Simulation summary

## aqueous conversion of [Sr(C2H4O7P2)(H2O)5]²⁻ (distorted square antiprismatic, singlet, ligand bound by 1 alcohol OH and 2 phosphoryl O, protonated at coordinated alcohol O) to [Sr(C2H5O7P2)(OH)(H2O)6]²⁻ (square antiprismatic, singlet, ligand bound by 1 phosphoryl O, protonated at alcohol O and phosphoryl O), balanced by liquid water; ligand, in any protonation state: 1-hydroxyethane-1,1-diphosphonate
PBE0-D3(BJ)/SMD//B3LYP-D4 with no outer waters results
remark: not checked against measurements
standard Gibbs energy change at 25 °C: 33.0 kJ mol⁻¹

## cubic W (wolfram) in #229, H$_\text{i}$ diffusion, no tunneling, under 1 bar of H2, as if the solution stayed dilute and no compound formed
PBEsol + harmonic transition-state theory on rescaled r2SCAN geometries and vibrations results
remark: the same calculation in r2SCAN missed its lab check on activation energies
log10 P (permeability in atoms/m/s, T = 100 °C): 4.7
log10 P (permeability in atoms/m/s, T = 400 °C): 11.1
log10 P (permeability in atoms/m/s, T = 800 °C): 14.1

## interstitial H at the metastable form of the coincidence interface of Al-terminated θ-CuAl2(001) with N-terminated WC-type TaN(0001), one solute atom per 1.08 nm², matched at 3:15 surface cells, rotated by 15°, TaN strained by 0.1% and -3.7%
RPBE results
remark: not checked against measurements; an idealized interface, with no sites tried inside the TaN; the clean interface may be only metastable; a lower structure may exist
lowest segregation energy relative to an interstitial site in bulk CuAl$_{2}$ (negative = favored): -0.38 eV

## a-InGaZnO (In:Ga:Zn = 1:2:1), O atom (bonded to 2 In and 1 Ga at 1.81 to 2.11 Å), defect-free, quenched sample 4
r²SCAN results
remark: such values missed their lab check; a learned potential made the glass
¹⁷O quadrupole coupling C_Q (eQV_zz/h): 4.52 MHz
EFG asymmetry parameter η: 0.72

## subsurface interstitial N under the Al-terminated θ-CuAl2(001) surface, 1.4 N atoms/nm², most stable site up to 2.15 Å deep
rev-vdW-DF2 results
remark: this method missed its lab check on pure metals
absorption energy of N relative to NH$_{3}$(g) − 3/2 H$_{2}$(g) (negative = exothermic): 0.13 eV
relative energy (on-surface nitrogen taken as zero): 0.70 eV

## isolated neutral Ba–Au diatomic system, lowest electronic state found, the interaction energy over the bare nuclei's repulsion
scalar-relativistic r2SCAN results
remark: not checked against measurements
screening function at an interatomic distance of 0.4 Å: 0.0578
screening function at an interatomic distance of 0.45 Å: 0.0455
screening function at an interatomic distance of 0.5 Å: 0.0366
screening function at an interatomic distance of 0.6 Å: 0.0244
screening function at an interatomic distance of 0.7 Å: 0.0164
screening function at an interatomic distance of 0.8 Å: 0.0114

## trigonal Ta$_{2}$C (ditantalum carbide) in #164, Co diffusion via vacancies, on Ta's site, paired with a vacancy of Ta, rich limits set by the pure elements or spontaneous vacancies, ignoring other compounds
PBEsol on r2SCAN geometries results
remark: the same calculation in r2SCAN missed its lab check; diffusion in real samples may be far faster
activation energy of diffusion with equilibrium vacancies, Ta-rich: 7.96 eV
activation energy of diffusion with equilibrium vacancies, C-rich: 6.96 eV

## cation-anion co-doped m-Hf$_{0.5}$Zr$_{0.5}$O$_{2}$ (P21/c), La on 6.25% of cation sites, F on 3.12% of anion sites, stress-free, one quasi-random Hf15Zr15La2O62F2 cell
LDA results
remark: not checked against measurements
short lattice constant of the pseudocubic cell: 5.120 Å
intermediate-length cell edge in the pseudocubic setting: 5.190 Å
longest pseudocubic lattice constant: 5.261 Å